{"compound": "Pt₄Lu₃YLi₄Ge₄", "space_group": "P-43m", "method": "vdW-DF2", "remark": "doubtful: it includes the strain energy of another functional's geometry", "excess enthalpy over a mechanical mixture of F-43m LiLuPtGe and F-43m LiYPtGe [meV/atom]": -0.486}